TiReN₂ (space group P6₃/mmc) by a learned potential, on a structure that the potential relaxed and DFT didn't -> MLIP-relaxed volume (no DFT relaxation) 9.67 Å³/atom, ΔE_f with both energy and relaxation from an ML potential instead of DFT -0.331 eV/atom, MLIP energy above competing phases (MLIP-relaxed structure, no DFT relaxation) 582 meV/atom
NaZr3Nb6N6S6 (space group P-31m) by a learned potential, on a structure that the potential relaxed and DFT didn't -> MLIP-relaxed volume (no DFT relaxation) 15.14 Å³/atom, ΔE_f with both energy and relaxation from an ML potential instead of DFT -1.493 eV/atom, MLIP energy above competing phases (MLIP-relaxed structure, no DFT relaxation) 18 meV/atom
Nb₄SiN₅ (space group P3m1) by a learned potential, on a structure that the potential relaxed and DFT didn't -> MLIP-relaxed volume (no DFT relaxation) 10.78 Å³/atom, ΔE_f with both energy and relaxation from an ML potential instead of DFT -1.082 eV/atom, MLIP energy above competing phases (MLIP-relaxed structure, no DFT relaxation) 171 meV/atom
Zr₈Si₂P₉ (space group R3̄m) by a learned potential, on a structure that the potential relaxed and DFT didn't -> MLIP-relaxed volume (no DFT relaxation) 18.85 Å³/atom, ΔE_f with both energy and relaxation from an ML potential instead of DFT -1.227 eV/atom, MLIP energy above competing phases (MLIP-relaxed structure, no DFT relaxation) 77 meV/atom
BiAs₃O₆ (space group I2₁3) by a learned potential, on a structure that the potential relaxed and DFT didn't -> MLIP-relaxed volume (no DFT relaxation) 21.59 Å³/atom, ΔE_f with both energy and relaxation from an ML potential instead of DFT -1.266 eV/atom, MLIP energy above competing phases (MLIP-relaxed structure, no DFT relaxation) 98 meV/atom
GaHfOSeS (space group P3m1) by a learned potential, on a structure that the potential relaxed and DFT didn't -> MLIP-relaxed volume (no DFT relaxation) 19.50 Å³/atom, ΔE_f with both energy and relaxation from an ML potential instead of DFT -1.959 eV/atom, MLIP energy above competing phases (MLIP-relaxed structure, no DFT relaxation) 52 meV/atom
MgZr₁₂HgC₆Te₄ (space group P6̄) by a learned potential, on a structure that the potential relaxed and DFT didn't -> MLIP-relaxed volume (no DFT relaxation) 17.78 Å³/atom, ΔE_f with both energy and relaxation from an ML potential instead of DFT -0.933 eV/atom, MLIP energy above competing phases (MLIP-relaxed structure, no DFT relaxation) 30 meV/atom
CaTi8O6 (space group P2/m) by a learned potential, on a structure that the potential relaxed and DFT didn't -> MLIP-relaxed volume (no DFT relaxation) 12.79 Å³/atom, ΔE_f with both energy and relaxation from an ML potential instead of DFT -2.283 eV/atom, MLIP energy above competing phases (MLIP-relaxed structure, no DFT relaxation) 66 meV/atom